- β-Ga2O3, beryllium-tin pair (Be_Ga–Sn_Ga), charge +1, at a 4-fold site of Ga and a 6-fold site of Ga, Cs symmetry, atom: the defect's Be, with 4 O as neighbours: r²SCAN maximum eigenvalue of the atom's 3×3 on-site Hessian block (all other atoms frozen) 16.3 eV/Å², on-site force constant along the intermediate principal axis (all other atoms fixed) 12.9 eV/Å², self-force constant along the softest principal axis with the rest of the lattice frozen 4.11 eV/Å²